Formula & Symmetry & System & Method & Change of the net moment by a vacancy [μB] \\
\hline
In3GaSnSb2Te & Cm & neutral Te vacancy & r²SCAN+rVV10 & 0.00 \\
KHf4S8 & R-3m & neutral S vacancy & r²SCAN+rVV10 & 0.00 \\
Ca$_{2}$BeN$_{2}$ & P2$_{1}$/c & neutral Be vacancy defect (VBe) & r2SCAN meta-GGA & 0.00 \\
MnIrO$_{4}$ & Cmmm & neutral O vacancy defect (VO) & r2SCAN meta-GGA & -0.19 \\
Al3BC3 & P63cm & neutral Al vacancy & r2SCAN meta-GGA & 1 \\
Bi$_{6}$WO$_{12}$ & R$\bar{3}$ & neutral Bi vacancy defect (VBi) & r2SCAN meta-GGA & 1 \\
CaIn$_{2}$P$_{2}$ & P6$_{3}$/mmc & neutral In vacancy defect (VIn) & r2SCAN meta-GGA & 0.00 \\
Mn3Ir5 & Cmmm & neutral Mn vacancy & r2SCAN meta-GGA & 3.41 \\